## SiF(CH₃)₃* → SiF(CH₃)₂* + CH₃* on Pt(111)
rev-vdW-DF2 results
remark: this method missed its lab check
activation barrier from the adsorbed reactant: 0.96 eV
energy of the transition state relative to the gas-phase reactant: 0.49 eV

## SiHI₂* dissociation to SiHI* + I* on the CoSi₂(110) surface exposing both Co and Si
optB88-vdW//rev-vdW-DF2 results
remark: the same calculation in rev-vdW-DF2 missed its lab check
activation barrier from the adsorbed reactant: 0.08 eV

## the reaction Si3H8* → SiH3SiH2SiH2* + H* on Co/Si-terminated CoSi(100) precovered with 1.9 (EtCp) per nm², 1.56 nm² cell
r2SCAN+rVV10//rev-vdW-DF2 results
remark: the same calculation in rev-vdW-DF2 missed its lab check on clean surfaces' barriers; it may split as it lands; the barrier may be too low, as DFT didn't follow the whole path; the slab's lower magnetic state isn't used
activation barrier from the adsorbed reactant: 0.54 eV

## Zn(C₂H₅)₂* → Zn(C₂H₅)* + C₂H₅* on Mo(110) precovered with 5.3 I atoms/nm², slab area 1.12 × 10⁻¹⁴ cm² per cell
r2SCAN+rVV10//rev-vdW-DF2 results
remark: the same calculation in rev-vdW-DF2 missed its lab check on clean surfaces' barriers
activation barrier from the adsorbed reactant: 0.17 eV
energy of the transition state relative to the gas-phase reactant: -1.02 eV
energy of the transition state less that on the clean surface, both relative to the gas: 0.91 eV

## N₂H₄* → NH₂NH* + H* on Ir(111) precovered with 2.9 PF₃/nm², slab area 1.03 × 10⁻¹⁴ cm² per cell
rev-vdW-DF2 results
remark: this method missed its lab check on clean surfaces' barriers
activation barrier from the adsorbed reactant: 0.79 eV
reverse activation barrier from the separately adsorbed products: 0.99 eV
energy of the transition state less that on the clean surface, both relative to the gas: 0.03 eV

## H loss from SiH₃CH₃* to give SiH₂CH₃* and H* on the Si-terminated (112) facet of tetragonal-phase MoSi₂ already carrying 16.9 F adatoms per nm², slab area 1.24 × 10⁻¹⁴ cm² per cell
rev-vdW-DF2 results
remark: this method missed its lab check on clean surfaces' barriers; the surface itself rearranges; the layer has a lower arrangement that the search missed; the layer rearranges into a higher form than its reference, and a lower one may exist; may include a further rebuilding of the surface; only an estimate, as no saddle converged
activation barrier from the adsorbed reactant: 1.50 eV

## removal of O from RhO(cod)* to leave Rh(cod)* on Rh(100), with O adsorbed on the surface, cod: 1,5-cyclooctadiene
r2SCAN+rVV10//rev-vdW-DF2 results
remark: the same calculation in rev-vdW-DF2 missed its lab check; the saddle has no imaginary mode on a rigid slab
activation barrier from the adsorbed reactant: 0.17 eV

## the reaction CH3C(CH2)CH2* → CH3C(CH)CH2* + H* on Al/Cu-terminated η2-CuAl(001) (axes b < c < a)
rev-vdW-DF2 results
remark: this method missed its lab check
activation barrier from the adsorbed reactant: 1.34 eV

## reaction Al(C2H5)2(dmap)* → Al(C2H5)(dmap)* + C2H5* on Al-terminated θ-CuAl2(001), dmap: 1-dimethylamino-2-propoxide
RPBE//rev-vdW-DF2 results
activation barrier from the adsorbed reactant: 0.51 eV
energy of the transition state relative to the gas-phase reactant: 0.37 eV

## reaction Ni(CH2CHCH2)(Cp)* → Ni(CH2CHCH2)* + (Cp)* on Si-terminated NiSi2(111) precovered with 5.2 H per nm², slab area 1.15 × 10⁻¹⁴ cm² per cell
rev-vdW-DF2 results
remark: this method missed its lab check on clean surfaces' barriers; DFT didn't follow the whole path
activation barrier from the adsorbed reactant: 0.53 eV
energy of the transition state relative to the gas-phase reactant: -1.02 eV

## the reaction Al(CH3)Cl* → AlCl* + CH3* on Al-terminated D023-ZrAl3(110)
rev-vdW-DF2 results
remark: this method missed its lab check; the top lies below the separated reactants or products
activation barrier from the adsorbed reactant: 0.41 eV

## surface reaction CH₄* → CH₃* + H* on CoAl (110), Al/Co-terminated, carrying 7.7 CH₃ per nm² beforehand, slab area 0.91 × 10⁻¹⁴ cm² per cell
optB88-vdW//rev-vdW-DF2 results
remark: the same calculation in rev-vdW-DF2 missed its lab check on clean surfaces' barriers; the barrier may be too high, as the path starts above the reactants' lowest state; the program warned about an electronic state
activation barrier from the adsorbed reactant: 1.47 eV
energy of the transition state relative to the gas-phase reactant: 1.27 eV
energy of the transition state less that on the clean surface, both relative to the gas: 0.71 eV